DFT results

cubic Ni2SiGe (space group Fm-3m, No. 225) | r2SCAN | density of states within about 0.2 eV of the Fermi level 0.368 states/eV per atom | mean Fermi velocity 6.625 10⁵ m/s